WMo3Se4Te4 (space group Cm); PET-OMat-S+D3(BJ) (machine-learned potential); polycrystalline shear modulus in the Voigt-Reuss-Hill approximation: 38.46 GPa; E_VRH: 93.55 GPa; ν_VRH: 0.216
monoclinic Tb3Tl2RbS6 (space group C2/m); MACE-MPA-0+D3(BJ) (machine-learned potential); polycrystalline shear modulus in the Voigt-Reuss-Hill approximation: 26.81 GPa; E_VRH: 67.01 GPa; frequency of the highest optical mode at Γ in the computed cell: 270.9 1/cm; ν_VRH: 0.250; longitudinal sound velocity v_l (polycrystalline): 3.608 km s⁻¹; transverse sound velocity v_t of the polycrystalline aggregate: 2.084 km s⁻¹
LaAuPH (space group P3m1); PET-OMat-S+D3(BJ) (machine-learned potential); polycrystalline shear modulus in the Voigt-Reuss-Hill approximation: 49.73 GPa; E_VRH: 126.2 GPa; elastic tensor component C11: 189.1 GPa; elastic tensor component C12: 73.84 GPa; elastic tensor component C13: 56.92 GPa; elastic tensor component C33: 106.1 GPa
trigonal Mg2SeI2 (space group P-3m1); r2SCAN+D3(BJ); polycrystalline shear modulus in the Voigt-Reuss-Hill approximation: 15.26 GPa; E_VRH: 38.18 GPa; elastic tensor component C11: 75.12 GPa; elastic tensor component C12: 19.89 GPa; elastic tensor component C13: 7.92 GPa; elastic tensor component C33: 32.20 GPa
AlSnS2 (space group R-3m); MACE-MPA-0 (machine-learned potential); polycrystalline shear modulus in the Voigt-Reuss-Hill approximation: 20.79 GPa; E_VRH: 55.70 GPa; elastic tensor component C11: 112.9 GPa; elastic tensor component C12: 49.21 GPa; elastic tensor component C13: -3.01 GPa; elastic tensor component C33: 212.6 GPa
Cd2ZnS2Te (space group P3m1); PET-OMAD-S+D3(BJ) (machine-learned potential); polycrystalline shear modulus in the Voigt-Reuss-Hill approximation: 15.78 GPa; E_VRH: 43.38 GPa; elastic tensor component C11: 79.30 GPa; elastic tensor component C12: 43.06 GPa; elastic tensor component C13: 42.94 GPa; elastic tensor component C33: 107.8 GPa
monoclinic TiHf2N2 (space group C2/m); PET-OMat-S (machine-learned potential); polycrystalline shear modulus in the Voigt-Reuss-Hill approximation: 110.2 GPa; E_VRH: 279.2 GPa; ν_VRH: 0.266; longitudinal sound velocity v_l (polycrystalline): 5.627 km s⁻¹; transverse sound velocity v_t of the polycrystalline aggregate: 3.175 km s⁻¹; Debye temperature from elastic constants: 445.5 K
monoclinic Al5In2P4Sb3 (space group Cm); PET-OMat-S+D3(BJ) (machine-learned potential); polycrystalline shear modulus in the Voigt-Reuss-Hill approximation: 31.86 GPa; E_VRH: 81.99 GPa; ν_VRH: 0.287; empirical-model Hv: 4.811 GPa
orthorhombic AgCd4Pd4 (space group Imm2); MACE-MPA-0 (machine-learned potential); polycrystalline shear modulus in the Voigt-Reuss-Hill approximation: 30.08 GPa; E_VRH: 81.36 GPa; frequency of the highest optical mode at Γ in the computed cell: 148.7 1/cm; mixing enthalpy with respect to I4/mmm Pd4Ag5 and I4/mmm Pd4Cd5: -24.17 meV per atom; ν_VRH: 0.352; longitudinal sound velocity v_l (polycrystalline): 3.594 km s⁻¹
rhombohedral BiNi2Sc2Sb (space group R3m); PET-OMat-S (machine-learned potential); polycrystalline shear modulus in the Voigt-Reuss-Hill approximation: 61.76 GPa; E_VRH: 152.7 GPa; elastic tensor component C11: 177.7 GPa; elastic tensor component C12: 54.19 GPa; elastic tensor component C13: 56.44 GPa; elastic tensor component C33: 177.3 GPa
orthorhombic Ga3In3P2Sb4 (space group C222); MACE-MPA-0+D3(BJ) (machine-learned potential); polycrystalline shear modulus in the Voigt-Reuss-Hill approximation: 23.36 GPa; E_VRH: 61.62 GPa; ν_VRH: 0.319; empirical-model Hv: 3.527 GPa; longitudinal sound velocity v_l (polycrystalline): 4.048 km s⁻¹; transverse sound velocity v_t of the polycrystalline aggregate: 2.087 km s⁻¹
MnCo4 (space group I4/m); MEAM (force field); polycrystalline shear modulus in the Voigt-Reuss-Hill approximation: 73.85 GPa; E_VRH: 196.0 GPa; elastic tensor component C11: 274.1 GPa; elastic tensor component C12: 141.5 GPa; elastic tensor component C13: 151.7 GPa; elastic tensor component C33: 263.4 GPa
CsNa2H2F (space group Immm); PET-MAD-S 1.6 (machine-learned potential) (remark: doubtful: it relaxed to a cell whose proportions differ from the given one's by over 8%); polycrystalline shear modulus in the Voigt-Reuss-Hill approximation: 9.47 GPa; E_VRH: 24.82 GPa; ν_VRH: 0.310; longitudinal sound velocity v_l (polycrystalline): 3.386 km s⁻¹; transverse sound velocity v_t of the polycrystalline aggregate: 1.776 km s⁻¹; Debye temperature from elastic constants: 223.9 K
hexagonal Bi2GaHf6 (space group P-62m); SevenNet-l3i5 (machine-learned potential) (remark: doubtful: it relaxed to a cell whose proportions differ from the given one's by over 8%); polycrystalline shear modulus in the Voigt-Reuss-Hill approximation: 30.01 GPa; E_VRH: 81.53 GPa; elastic tensor component C11: 143.3 GPa; elastic tensor component C12: 85.33 GPa; elastic tensor component C13: 84.32 GPa; elastic tensor component C33: 95.85 GPa
monoclinic AlAuAg7GeSb (space group Cm); PET-OMAD-S (machine-learned potential); polycrystalline shear modulus in the Voigt-Reuss-Hill approximation: 21.41 GPa; E_VRH: 59.93 GPa; frequency of the highest optical mode at Γ in the computed cell: 212.5 1/cm; mixing enthalpy with respect to Cm Ag7AuAl2Sb and Cm Ag7AuGe2Sb: 0.074 meV per atom; ν_VRH: 0.400; longitudinal sound velocity v_l (polycrystalline): 3.537 km s⁻¹
Zr5Zn (space group P4/mmm); SevenNet-l3i5 (machine-learned potential); polycrystalline shear modulus in the Voigt-Reuss-Hill approximation: 22.92 GPa; E_VRH: 63.37 GPa; elastic tensor component C11: 117.2 GPa; elastic tensor component C12: 77.60 GPa; elastic tensor component C13: 82.10 GPa; elastic tensor component C33: 94.79 GPa
triclinic Hg2Cd3ZnS4Se2 (space group P1); Stillinger-Weber (force field); polycrystalline shear modulus in the Voigt-Reuss-Hill approximation: 31.61 GPa; E_VRH: 81.27 GPa; frequency of the highest optical mode at Γ in the computed cell: 411.1 1/cm; mixing enthalpy with respect to P1 Cd3Hg3S4Se2 and P1 Zn3Cd3S4Se2: -0.246 meV per atom; ν_VRH: 0.285; longitudinal sound velocity v_l (polycrystalline): 4.177 km s⁻¹
tetragonal NaKH2 (space group P4/mmm); PBEsol; polycrystalline shear modulus in the Voigt-Reuss-Hill approximation: 14.06 GPa; E_VRH: 33.68 GPa; mixing enthalpy with respect to Fm-3m KH and Fm-3m NaH: 50.55 meV per atom; ν_VRH: 0.198; longitudinal sound velocity v_l (polycrystalline): 5.043 km s⁻¹; transverse sound velocity v_t of the polycrystalline aggregate: 3.095 km s⁻¹
In3PAs2 (space group Imm2); PET-MAD-S 1.6 (machine-learned potential); polycrystalline shear modulus in the Voigt-Reuss-Hill approximation: 25.67 GPa; E_VRH: 67.17 GPa; ν_VRH: 0.308; empirical-model Hv: 3.876 GPa; longitudinal sound velocity v_l (polycrystalline): 4.185 km s⁻¹; transverse sound velocity v_t of the polycrystalline aggregate: 2.203 km s⁻¹
orthorhombic Cu4Ag5 (space group Fmmm); MEAM (force field); polycrystalline shear modulus in the Voigt-Reuss-Hill approximation: 44.09 GPa; E_VRH: 118.1 GPa; elastic tensor component C11: 206.5 GPa; elastic tensor component C12: 72.79 GPa; elastic tensor component C13: 103.8 GPa; elastic tensor component C33: 137.3 GPa
Cu2CdSiSSe3 (space group Cm); PET-OMAD-S (machine-learned potential); polycrystalline shear modulus in the Voigt-Reuss-Hill approximation: 24.25 GPa; E_VRH: 65.23 GPa; ν_VRH: 0.345; longitudinal sound velocity v_l (polycrystalline): 4.395 km s⁻¹; transverse sound velocity v_t of the polycrystalline aggregate: 2.140 km s⁻¹; Debye temperature from elastic constants: 259.3 K
triclinic GaIn2Al5Sb4As4 (space group P1); SevenNet-l3i5+D3(BJ) (machine-learned potential); polycrystalline shear modulus in the Voigt-Reuss-Hill approximation: 13.76 GPa; E_VRH: 38.13 GPa; frequency of the highest optical mode at Γ in the computed cell: 368.3 1/cm; mixing enthalpy with respect to Cm Al5Ga3Sb4As4 and Cm Al5In3Sb4As4: 1.765 meV per atom; ν_VRH: 0.386; empirical-model Hv: 2.077 GPa
tetragonal HfSc4Mg3 (space group P4/mmm); PET-MAD-S 1.6 (machine-learned potential); polycrystalline shear modulus in the Voigt-Reuss-Hill approximation: 24.04 GPa; E_VRH: 62.53 GPa; elastic tensor component C11: 92.15 GPa; elastic tensor component C12: 13.55 GPa; elastic tensor component C13: 48.00 GPa; elastic tensor component C33: 69.93 GPa
monoclinic AlPdCu5La2 (space group Cm); PET-OMat-S (machine-learned potential); polycrystalline shear modulus in the Voigt-Reuss-Hill approximation: 18.38 GPa; E_VRH: 51.26 GPa; frequency of the highest optical mode at Γ in the computed cell: 263.9 1/cm; ν_VRH: 0.395; longitudinal sound velocity v_l (polycrystalline): 3.755 km s⁻¹; transverse sound velocity v_t of the polycrystalline aggregate: 1.567 km s⁻¹